DFT results

With r²SCAN+rVV10, we obtain for Zn2GaSbN4 in Pna21 a magnetic moment of 0.00 μB/atom.
With r2SCAN meta-GGA, we obtain for Ge2Sb in C2/m a calculated band gap of 0.13 eV.